Compound  Space group  Theory  Crystallographic density Dx [g/cm³]  Energy relative to competing phases [meV atom⁻¹]  Cohesive energy Ec [eV per atom]
Ag2InGaTe2Se2  C2  r²SCAN+rVV10  5.84  23  3.18